cubic gallium(III) arsenide, Na(Ga) defect, charge -1, spin 1/2, about C3v symmetry, nucleus: Ga with 4 As at 2.44 to 2.45 Å, 5.84 Å from the atom with the most spin, mean of 3 alike by r2SCAN on HSE06 geometries (remark: the isotropic part lacks core polarization; in a test radical the isotropic part was over 25% off the all-electron value) -> isotropic hyperfine parameter a(⁶⁹Ga) 13.5 MHz, axial hyperfine coupling constant b of ⁶⁹Ga (with A∥ = a + 2b) 4.47 MHz
zinc-blende gallium(III) phosphide (F-43m, no. 216), (Si(Ga) + v(P)) complex, charge -1, spin 1/2, about C1 symmetry, nucleus: Ga with 4 P at 2.36 to 2.37 Å, 3.99 Å from the atom with the most spin by HSE06 (remark: a lower, rearranged state exists; the isotropic part lacks core polarization) -> isotropic hyperfine parameter a(⁶⁹Ga) 121 MHz, axial hyperfine coupling constant b of ⁶⁹Ga (with A∥ = a + 2b) 6.17 MHz
wurtzite GaN (P63mc), Fe on Ga's site next to O on N's site, charge 0, spin 2, about Cs symmetry, nucleus: Ga with 4 N at 1.92 to 1.96 Å, 3.12 Å from the atom with the most spin, mean of 2 alike by HSE06 (remark: the isotropic part lacks core polarization) -> isotropic hyperfine parameter a(⁶⁹Ga) 10.3 MHz, axial hyperfine coupling constant b of ⁶⁹Ga (with A∥ = a + 2b) 0.83 MHz
beta-Ga2O3 (C2/m), As on Ga's site, charge +1, spin 1/2, on the Ga site with 4 O at a mean 1.84 Å, about Cs symmetry, nucleus: Ga with 6 O at 1.93 to 2.07 Å, 3.35 Å from the atom with the most spin, mean of 2 alike by HSE06 (remark: this charge is never the stable one; the isotropic part lacks core polarization) -> isotropic hyperfine parameter a(⁶⁹Ga) 36.6 MHz, axial hyperfine coupling constant b of ⁶⁹Ga (with A∥ = a + 2b) 2.75 MHz
ordered Hf0.5Zr0.5O2 (Pc, no. 7), (Ga(Hf) + N(O)) complex, polar orthorhombic phase, Hf and Zr in alternate (001) planes, charge +1, spin 1/2, on the O site with 2 Hf and 1 Zr at a mean 2.11 Å, about C1 symmetry, nucleus: Ga with 4 O at 1.86 to 2.15 Å and 1 N at 1.92 Å, part of the defect, 1.92 Å from the atom with the most spin by r2SCAN on HSE06 geometries (remark: the isotropic part lacks core polarization; in a test radical the isotropic part was over 25% off the all-electron value) -> isotropic hyperfine parameter a(⁶⁹Ga) -174 MHz, axial hyperfine coupling constant b of ⁶⁹Ga (with A∥ = a + 2b) 3.23 MHz
InGaZnO4 (P2/m), Zn on Ga's site next to a vacancy of O, Ga and Zn ordered in rows, charge 0, spin 1/2, on the O site with 2 Ga and 2 Zn at a mean 1.99 Å, about Cs symmetry, nucleus: Ga with 5 O at 1.86 to 2.17 Å, 3.35 Å from the atom with the most spin, mean of 2 alike by r2SCAN on HSE06 geometries (remark: this charge is never the stable one; the isotropic part lacks core polarization; in a test radical the isotropic part was over 25% off the all-electron value) -> isotropic hyperfine parameter a(⁶⁹Ga) 34.9 MHz, axial hyperfine coupling constant b of ⁶⁹Ga (with A∥ = a + 2b) 0.86 MHz